LaYO<sub>3</sub> [R-3] (R-3 order with 56% unlike pairs) was studied in r2SCAN, where its volume equals 15.9 Å³ per atom. Hf<sub>4</sub>InGa [C2/m] (on the lattice of Ti4InGa) was studied in PBEsol, where its density of states within about 0.2 eV of the Fermi level equals 0.554 states/eV per atom. Within r2SCAN+rVV10, C6H10INO2 [P-1] (at 4 GPa) (remark: doubtful) is found to have a mean electron mass of 2.88 electron masses. Within LDA, Kr [Fm-3m] is found to have a mean electron mass of 0.39 electron masses. In the lab, Kr (solid, Fm-3m) shows an electron mass of 0.5 m_e (from Wannier series of methyl iodide impurity, impurity absorption spectra).